Simulation summary

PtAu (space group R-3m) by PBEsol -> bulk resistivity at room temperature 3.9 uOhm cm [expt.: Au0.5Pt0.5 (alloy): resistivity 43.5 μΩ cm (quenched single-phase solid solution, approximate maximum near 50% Au)]
LiUSiO5 (space group Cc) by HSE06 -> computed minimum direct band gap 4.00 eV, mass density 5.32 g/cm^3